According to r²SCAN, rhenium dissolved at low concentration in cobalt nickel silicide CoNiSi4 (space group R-3m, no. 166) has a ΔH_sol(Re) of 0.88 eV, a rhenium solution energy E_sol at saturation of 1.73 eV and a lattice volume change per dissolved rhenium atom of 11.5 Å³. According to r²SCAN, rhenium dissolved at low concentration in tantalum niobium carbide Ta2Nb3C4 (space group C2/m, no. 12) has a ΔH_sol(Re) of 1.23 eV, a rhenium solution energy E_sol at saturation of 1.57 eV and a lattice volume change per dissolved rhenium atom of -2.6 Å³. At the r²SCAN level, rhenium dissolved at low concentration in hafnium niobium carbide HfNbC (space group Pmn21, no. 31) shows a ΔH_sol(Re) of 0.78 eV, a rhenium solution energy E_sol at saturation of 1.76 eV and a lattice volume change per dissolved rhenium atom of -5.8 Å³. According to r²SCAN, rhenium dissolved at low concentration in ordered Hf0.25Zr0.75N (space group R-3m, no. 166) has a ΔH_sol(Re) of 2.01 eV, a rhenium solution energy E_sol at saturation of 2.01 eV and a lattice volume change per dissolved rhenium atom of -3.4 Å³.